Simulation summary

Calculations on BaAl2Te4 (space group Ama2) with HSE06 yield a calculated VBM–CBM gap of 2.44 eV.

As measured, HgTe (F-43m) has a band gap of 0.0 eV (300 K). With r2SCAN+D4, we obtain for cinnabar mercury telluride a calculated VBM–CBM gap of 0.78 eV.

Calculations on Tl₂HgF₄ (space group P4/mmm, No. 123) with HSE06 yield a calculated VBM–CBM gap of 2.70 eV.

With HSE06, we obtain for Sb₂Te₂S (space group P3̄m1, No. 164) a calculated VBM–CBM gap of 0.54 eV.

Calculations on ordered Na₀.₈Li₀.₂F (space group Immm, No. 71) with DD-r2SCANH yield a calculated VBM–CBM gap of 13.30 eV.

With r2SCAN, we obtain for LaCo₂Zn₂ (space group I4/mmm, No. 139) a calculated VBM–CBM gap of 0.00 eV.

With r2SCAN+U, we obtain for HgAl₂CrCl₈ (space group P4̄, No. 81) a calculated VBM–CBM gap of 1.50 eV.

Calculations on YPt₂In (space group P6₃/mmc, No. 194) with HSE06 yield a calculated VBM–CBM gap of 0.00 eV.